compound & case & functional & remark & segregation energy from a substitutional site in bulk NiSi2 (negative if bound) [eV] \\
\hline
P_Si at the coincidence-site-lattice interface between Si-terminated NiSi2(111) and N-terminated TiN(111) & solute at an Si site, 2.0 Å from the interface plane, 0.88 nm² of interface per solute atom, matching 7:12 surface unit cells, rotated 10.9°, TiN at -2.8% and -2.8% strain & r²SCAN & not checked against measurements; an idealized interface, with no sites tried inside the TiN & -0.87 \\
Ti_Si at the coincidence-site-lattice interface between Si-terminated NiSi2(111) and O-terminated α-quartz SiO2(0001) & solute at an Si site, 1.4 Å from the interface plane, 0.88 nm² of interface per solute atom, matching 7:4 surface unit cells, rotated 19.1°, SiO2 at 2.4% and 2.4% strain & r²SCAN & not checked against measurements; an idealized interface, with no sites tried inside the SiO2; the partner has distorted & 0.31 \\